Calculated properties

formula, functional, capacity for Li down to 0.05 V [mAh/g], change of volume with Li down to 0.05 V [%]
zircon-type YbVO4, DFT (r2SCAN), 558, 45